Calculated properties

crystal & space group & functional & remark & ω$_{max}$(Γ) [1/cm] \\
\hline
GeZr2O6 & Cm & r²SCAN+D3(BJ) & without LO-TO splitting & 798 \\